r²SCAN run on Na₃IrH₆ in Pnma, orthorhombic (remark: without LO-TO splitting) finished: highest optical phonon frequency at Γ = 2142 1/cm
HSE run on Sr4Nb2O9 in P63/m finished: ε_inf = 3.39, optical index n = 1.84, optical anisotropy Δn = 0.106, normal-incidence reflectivity from ε_∞ = 0.088, α_el = 24.9 Å³ per formula unit
r²SCAN run on GaCr5S8 in Cm (remark: has imaginary modes; without LO-TO splitting) finished: highest optical phonon frequency at Γ = 386 1/cm
r²SCAN and HSE06 run on double perovskite LiLa₂ReO₆ finished: static ε_r = 24.5
HSE06 with spin–orbit coupling run on ZnSe (zinc selenide) in R3m, rhombohedral, holes finished: thermopower at 300 K for a doping level of 1e+18 cm⁻³ = 482 uV/K, thermopower at 300 K for a doping level of 1e+19 cm⁻³ = 292 uV/K, thermopower at 300 K for a doping level of 1e+20 cm⁻³ = 129 uV/K, thermopower at 300 K for a doping level of 1e+21 cm⁻³ = 34 uV/K
r²SCAN with spin–orbit coupling run on La₃Si₃Cl₂ in C2/m, monoclinic, electrons (remark: The undoped crystal's own electrons and holes change the coefficient by 10 μV/K or more up to 10²¹ per cm³ at 300 K, up to 10²¹ at 600 K and up to 10²¹ at 900 K, and the second set's often at heavier doping and lower temperature too. Those values hang on the overlap, and on giving electrons and holes the same relaxation time. r2SCAN can close a real gap. HSE06 gives these bands no gap) finished: peak relaxation-time-normalized power factor at 300 K = 0.25 ×10¹⁰ W/(m K² s), peak relaxation-time-normalized power factor at 600 K = 2.0 ×10¹⁰ W/(m K² s), peak relaxation-time-normalized power factor at 900 K = 5.7 ×10¹⁰ W/(m K² s)
r²SCAN run on Li₂ZnGeO₄ (lithium zinc germanate) in Pmn2₁, orthorhombic finished: largest longitudinal piezoelectric stress constant = 0.91 C m⁻², maximum longitudinal piezoelectric coefficient d_33* = 8.3 pC/N, maximum shear piezoelectric response d_shear = 11.9 pC/N, magnitude of the hydrostatic piezoelectric strain constant = 0.3 pC/N, maximum longitudinal piezoelectric voltage coefficient = 112 mV m/N, largest electromechanical coupling k_t² = 7.5 %
r²SCAN run on MnCr₂Se₃S in Cm, monoclinic finished: mean on-site force constant Φ_ii of Mn = 69 N/m, mean on-site force constant Φ_ii of Cr = 166 N/m, mean on-site force constant Φ_ii of Se = 120 N/m, mean on-site force constant Φ_ii of S = 136 N/m
HSE06 with spin–orbit coupling run on SrGa₂O₄ (strontium gallate) in P2₁/c, monoclinic, electrons finished: thermopower at 900 K for a doping level of 1e+18 cm⁻³ = -510 uV/K, thermopower at 900 K for a doping level of 1e+19 cm⁻³ = -314 uV/K, thermopower at 900 K for a doping level of 1e+20 cm⁻³ = -138 uV/K
r²SCAN+U run on ZnMnSnO₄ in P4₁22, tetragonal, at 600 kelvin finished: frequency ω at which the normalized cumulative κ_L reaches 50% = 48 1/cm, frequency ω at which the normalized cumulative κ_L reaches 90% = 98 1/cm
r²SCAN run on SrCuV₂O₇ in Pnma, orthorhombic (remark: has imaginary modes; without LO-TO splitting) finished: highest optical phonon frequency at Γ = 1053 1/cm
HSE06 with spin–orbit coupling run on zinc blende ZnPo, holes finished: thermopower at 300 K for a doping level of 1e+18 cm⁻³ = -19 uV/K, thermopower at 300 K for a doping level of 1e+19 cm⁻³ = 175 uV/K, thermopower at 300 K for a doping level of 1e+20 cm⁻³ = 73 uV/K
r²SCAN with spin–orbit coupling run on MgIn2S4 in Fd-3m, electrons finished: thermopower at 300 K for a doping level of 1e+18 cm⁻³ = -471 uV/K, thermopower at 300 K for a doping level of 1e+19 cm⁻³ = -276 uV/K, thermopower at 300 K for a doping level of 1e+20 cm⁻³ = -108 uV/K, thermopower at 300 K for a doping level of 1e+21 cm⁻³ = -28 uV/K
HSE06 with spin–orbit coupling run on GaAlO2 in R-3m finished: σ_aa/τ at zero doping and T = 300 K = 2.1 ×10¹⁸ per Ω m s, σ_aa/τ at zero doping and T = 600 K = 12 ×10¹⁸ per Ω m s, σ_aa/τ at zero doping and T = 900 K = 25 ×10¹⁸ per Ω m s, relaxation-time-normalized electrical conductivity of the undoped crystal parallel to the c axis at 300 K = 0.17 ×10¹⁸ per Ω m s, relaxation-time-normalized electrical conductivity of the undoped crystal parallel to the c axis at 600 K = 0.71 ×10¹⁸ per Ω m s, relaxation-time-normalized electrical conductivity of the undoped crystal parallel to the c axis at 900 K = 1.3 ×10¹⁸ per Ω m s
r²SCAN run on ordered In₀.₇₅Al₀.₂₅P in P-43m, cubic finished: slope of the CB edge energy vs. temperature at T = 300 K in a fixed cell = -0.18 meV/K, zero-point renormalization of the conduction band minimum at fixed lattice parameters = -29 meV, CBM renormalization at 300 K without thermal expansion = -68 meV
HSE06 with spin–orbit coupling run on W3Se2S4 in P3m1, holes finished: thermopower at 600 K for a doping level of 1e+18 cm⁻³ = 494 uV/K, thermopower at 600 K for a doping level of 1e+19 cm⁻³ = 296 uV/K, thermopower at 600 K for a doping level of 1e+20 cm⁻³ = 110 uV/K, thermopower at 600 K for a doping level of 1e+21 cm⁻³ = 55 uV/K